At the HSE06 level, Ni on Ti's site in anatase TiO2 (space group I41/amd) (charge +1, spin 1/2, about Cs symmetry, nucleus: Ti with 6 O at 1.81 to 2.17 Å, 2.17 Å from the atom with the most spin) (remark: hardly checked against measurements for such a metal; a lower, rearranged state exists) shows a principal ⁴⁷Ti hyperfine value (smallest in size) of 2.03 MHz, a principal ⁴⁷Ti hyperfine value (middle in size) of 2.15 MHz, a principal ⁴⁷Ti hyperfine value (largest in size) of 2.54 MHz and a core-polarization part of the isotropic ⁴⁷Ti hyperfine coupling of -0.73 MHz.

According to HSE06, the Co$_{Y}$ defect in cubic yttria (space group Ia$\bar{3}$) (charge +2, spin 3, on the Y site with 6 O at a mean 2.28 Å, about C1 symmetry, nucleus: O with 1 Co at 1.85 Å and 3 Y at 2.41 to 2.48 Å, 1.85 Å from the atom with the most spin) (remark: a lower, rearranged state exists) has a principal ¹⁷O hyperfine value (smallest in size) of -8.89 MHz, a principal ¹⁷O hyperfine value (middle in size) of -11.5 MHz, a principal ¹⁷O hyperfine value (largest in size) of -19.6 MHz and a core-polarization part of the isotropic ¹⁷O hyperfine coupling of 9.09 MHz.

At the optB88-vdW//rev-vdW-DF2 level, the reaction Al(CH3CH(CH2)CH3)Cl2* → Al(CH3CH(CH2)CH3)Cl* + Cl* on Al/Cu-terminated η2-CuAl(001) (axes b < c < a) (remark: this method puts whole depositions too far uphill) shows a reaction energy (each species adsorbed separately) of 0.21 eV.

At the PBE0-D3(BJ)/SMD//B3LYP-D4 level, the aqueous reaction CH3C(O)OOH + SiF3(AsH2) → CH3COOH + SiF3(OAsH2) (undissociated molecules at 1 mol/L in pure water, no explicit solvent) (remark: checked against only a few measurements) shows a Gibbs energy of reaction at 25 °C of -372.1 kJ/mol.

According to PBEsol on rescaled r²SCAN geometries, a free-standing 0.78 nm diameter [110] nanowire of ScAl (space group Pm-3m) (12 atoms per repeat, as Al6Sc6, 300 K, current along the wire) (remark: not checked against measurements) has a ballistic conductance (Fermi level shifted by -0.2 eV) of 1.06 G₀, a ballistic conductance (Fermi level shifted by -0.1 eV) of 1.62 G₀, a ballistic conductance (Fermi level shifted by +0.1 eV) of 1.58 G₀ and a ballistic conductance (Fermi level shifted by +0.2 eV) of 1.70 G₀.

At the HSE06 on r²SCAN geometries level, an O atom (bonded to 2 In and 2 Ga; to 1 In and 2 Ga without the defect; 1.89 Å from the defect) at an O vacancy (charge +2; the missing O was bonded to 1 In and 2 Ga; nearest metals In at 1.9 Å, Ga at 2.0 Å, Ga at 2.6 Å, Ga at 2.7 Å and In at 3.3 Å) in amorphous In-Ga oxide (In:Ga = 1:5) (remark: such values missed their lab check; a learned potential made the glass; includes a lasting rearrangement of the glass) shows a quadrupole coupling C_Q of ¹⁷O of 3.19 MHz.

At the HSE06 level, Al$_{Zr}$-V$_{O}$ in monoclinic zirconium dioxide (space group P2$_{1}$/c) (charge +2, spin 1/2, on the O site with 3 Zr at a mean 2.09 Å, about C1 symmetry, nucleus: O with 3 Zr at 2.07 to 2.16 Å, 2.76 Å from the atom with the most spin) shows a net p spin on the atom (in its PAW sphere) of 0.017 electrons.

According to CCSD(T)//ωB97X-D3(BJ), the dissociation of C$_{2}$F$_{5}$CH$_{2}$OH into CF$_{3}$CFCH$_{2}$OH and F in the gas phase (parent molecule: 2,2,3,3,3-pentafluoro-1-propanol) (remark: not checked against measurements) has a bond dissociation energy at 0 K of 5.07 eV.